1. Ag$_2$SiS$_3$ (space group #14): r2SCAN meta-GGA 44 component of the elastic stiffness tensor in Voigt notation 15.4 GPa, 55 component of the elastic stiffness tensor in Voigt notation 14.3 GPa, 66 component of the elastic stiffness tensor in Voigt notation 14.8 GPa, 15 component of the elastic stiffness tensor in Voigt notation 5.3 GPa, 25 component of the elastic stiffness tensor in Voigt notation 4.0 GPa, 35 component of the elastic stiffness tensor in Voigt notation 1.0 GPa
2. C$_8$H$_5$NO$_8$U (space group #15): r²SCAN+rVV10 44 component of the elastic stiffness tensor in Voigt notation 9.8 GPa, 55 component of the elastic stiffness tensor in Voigt notation 21.1 GPa, 66 component of the elastic stiffness tensor in Voigt notation 10.7 GPa, 15 component of the elastic stiffness tensor in Voigt notation 19.1 GPa, 25 component of the elastic stiffness tensor in Voigt notation 14.9 GPa, 35 component of the elastic stiffness tensor in Voigt notation 17.3 GPa